We ran HSE06 on TaMnCoAl (F-43m) (+2.4% biaxial strain in (110), no Poisson relaxation) and found that its calculated band gap is 1.30 eV. When CuFeBr2I2 (P1) (+2% biaxial strain in the (001) plane) is calculated with mTASK, the calculated band gap is 1.06 eV. We ran SCAN0 on BaGa2B2S7 (R32) and found that its calculated band gap is 3.82 eV. When Ti2NbCu6Al3 (P4/mmm) (-1.5% biaxial strain in the (001) plane, other dimensions held) is calculated with PBEsol, the calculated band gap is 0.00 eV. We ran LDA on Gd2S3-type Y2O3 (Pnma) and found that its calculated band gap is 2.62 eV. When Y2O3 (cubic, Ia-3) is measured, the band gap is 5.6 eV. When Hf2ReMn3 (R-3m) is calculated with optPBE-vdW, the calculated band gap is 0.00 eV. When MgLi5 (P-62m) is calculated with HSE12, the calculated band gap is 0.00 eV. When Ba2SrO3 (Immm) (chemically ordered, Imm2) is calculated with PBEsol, the calculated band gap is 2.02 eV. We ran N12-SX on Sc3S4 (Cmmm) and found that its calculated band gap is 0.00 eV. We ran GW (G0W0@r2SCAN) on PF3 (Ama2) (biaxially strained by +0.75% in the (100) plane) and found that its calculated band gap is 10.32 eV. We ran HISS on Au3Cu2 (R-3m) and found that its calculated band gap is 0.00 eV. When SnAu2Cl8 (P-1) is calculated with LMBJ, the calculated band gap is 1.02 eV.